First-principles data

AlH2[MeC(NMe)2] on the Cu(111) surface, Me-amd: N,N'-dimethylacetamidinate; optB88-vdW//rev-vdW-DF2 (remark: the same calculation in rev-vdW-DF2 missed its lab check on binding energies; some starts fell apart, so it may be short-lived); Gibbs free energy change on adsorption (harmonic) at 200 °C and 10 Pa: 0.33 eV; Gibbs free energy change on adsorption (harmonic) at 300 °C and 10 Pa: 0.64 eV; Gibbs free energy change on adsorption (harmonic) at 400 °C and 10 Pa: 0.95 eV